Simulation summary

crystal & case & theory & remark & F dissociation energy to an interstitial site 5.9 Å into a-SiO₂, E_F at the Si₀.₇₅Ge₀.₂₅ VBM (positive if bound) [eV] & F binding energy (positive if bound) relative to interstitial F 5.9 Å into amorphous SiO₂, Fermi level at mid-gap of Si₀.₇₅Ge₀.₂₅ [eV] & fluorine binding energy relative to the interstitial 5.9 Å inside amorphous SiO₂, with the Fermi level at the Si₀.₇₅Ge₀.₂₅ conduction band minimum (positive if bound) [eV] \\
\hline
N dangling bond (backed by two Si) with added F near the interface of nitrided SiO2 on Si0.75Ge0.25(110) strained to Si & within Si₀.₇₅Ge₀.₂₅, 0.2 Å from interface no. 2 & r²SCAN & one site in one model; the defect moves or rebonds away from this site; the site was built around H, so may be tight; a lower structure may be missing; not checked against measurements & -2.44 & -2.59 & -2.87 \\